When one NH3 molecule in As2Se3 (amorphous) (at the bottleneck of one simulation cell, centered 2.09 Å from the nearest atom of the unperturbed glass, shortest guest–host contact N···As 2.48 Å) is calculated with r2SCAN on r2SCAN+rVV10 geometries (remark: not checked against measurements; a learned potential made the glass; a lower path may be missing), the barrier to permeation (highest point of the easiest path through the glass, relative to the free gas) is 0.37 eV.

We ran r2SCAN+rVV10 on one triplet O2 molecule in Nb2O5 (amorphous) (remark: not checked against measurements; a learned potential made the glass; the search can miss sites where the gas takes an electron or reacts; in some cells what the saddle joins is unconfirmed, or the top is approximate, as no saddle converged, or a lower path may be missing) and found that its barrier to permeation (highest point of the easiest path through the glass, relative to the free gas, median over 5 cells) is 1.43 eV and its barrier to permeation with zero-point energy (highest point of the easiest path through the glass, relative to the free gas, median over 5 cells) is 1.50 eV.

We ran PBE0-D3(BJ) on r2SCAN+rVV10 geometries on one triplet O2 molecule in CaMgSi2O6 (amorphous) (at the bottleneck of one simulation cell, centered 1.91 Å from the nearest atom of the unperturbed glass, shortest guest–host contact O···Mg 2.16 Å) (remark: not checked against measurements; a learned potential made the glass; bonds of the glass change; the search can miss sites where the gas takes an electron or reacts; what the saddle joins is unconfirmed; one of the path's saddles is unconfirmed, so the barrier may be too low; the top is approximate, as no saddle converged) and found that its barrier to permeation (highest point of the easiest path through the glass, relative to the free gas) is 1.81 eV and its barrier to diffusion (highest point of the easiest path through the glass, relative to the lowest site) is 1.66 eV.